DFT results

InV2 (I4/mmm), (100) surface plane, 4.7 Å film by r2SCAN meta-GGA → average nearest-neighbour interatomic distance 2.476 Å, extent of the slab's atomic coordinates along the surface normal 3.811 Å, separation of the closest pair of atoms 2.268 Å
CoCuSn4 (P4/mmm) by HSE12s → average DOS within approximately ±0.2 eV of the Fermi level 0.313 states/eV per atom